Calculated properties

[r2SCAN and r2SCAN+rVV10] HfSeS [P3m1]: largest component of the Pockels tensor = 5.53 pm/V, maximum n³r = 141 pm/V, largest n³r divided by the dielectric constant along the field = 5.44 pm/V
[DFT-r2SCAN] CaZn₂P₂ [P3̄m1], temperature: 300 K: κ_L along a in a single 100 nm grain = 4.6 W/(m K), intragrain lattice thermal conductivity along b for a grain size of 100 nm = 4.6 W/(m K), lattice contribution to the thermal conductivity along c within one grain of size 100 nm = 2.6 W/(m K)
[r2SCAN+U and HSE06] V₃Mo(PO₄)₆ [P1] (remark: signs depend on the cell's orientation): piezoelectric strain tensor component d11 = -0.3 pC/N, piezoelectric strain tensor component d12 = -0.7 pC/N, piezoelectric strain tensor component d13 = 0.6 pC/N, piezoelectric strain tensor component d14 = -2.0 pC/N, piezoelectric strain tensor component d15 = 2.0 pC/N, piezoelectric strain tensor component d16 = 2.1 pC/N
[HSE06 + spin-orbit coupling] SrSn₄Te₅ [Immm]: Seebeck coefficient S_a of the undoped material at 300 K = 267 μV K⁻¹, Seebeck coefficient S_a of the undoped material at 600 K = 161 μV K⁻¹, Seebeck coefficient S_a of the undoped material at 900 K = 94 μV K⁻¹, intrinsic Seebeck coefficient along the b axis at 300 K = 57 μV K⁻¹, intrinsic Seebeck coefficient along the b axis at 600 K = -15 μV K⁻¹, intrinsic Seebeck coefficient along the b axis at 900 K = -26 μV K⁻¹
[DFT-r2SCAN] BaSrZnWO₆ [F4̄3m] (remark: has imaginary modes): most negative phonon frequency = -67 cm-1, largest phonon frequency in the Brillouin zone = 840 cm-1
[DFT-r2SCAN] WMo [Fd3̄m]: plasma energy ħω_p = 7.5 eV, root-mean-square Fermi velocity = 0.89 ×10⁶ m/s, DOS at E_F summed over both spin channels = 0.43 per eV per atom, Eliashberg coupling constant λ = 0.31, electron–phonon transport coupling constant λ_tr = 0.31, phonon energy at which the cumulative transport electron-phonon coupling reaches half its total = 21 meV
[r2SCAN+rVV10] rock-salt SrTe [Fm-3m], at 600 K: cubic anharmonic force as a percentage of the harmonic force at classical thermal displacements = 27, four-phonon share of heat-carrying phonon scattering in per cent = 25, coherences' conductivity κ_C as a percentage of total lattice thermal conductivity = 2
[r2SCAN+rVV10] PtCr₂O₈ [C2/m]: mean atomic volume = 12.5 A^3/atom